According to SevenNet-0 (machine-learned potential), AlSb in Pmmn (ε_biax = +1.6% in the (100) plane) (remark: doubtful) has a strain energy of 2.427 meV atom⁻¹ and an average in-plane stress (tensile positive) of 1.131 GPa.
At the SevenNet-l3i5 (machine-learned potential) level, MgZnCu in Imma (under uniaxial strain of +3.6% in the [100] direction, other dimensions fixed) shows a strain energy of 6.865 meV atom⁻¹ and a uniaxial stress (tension positive) of 3.776 GPa.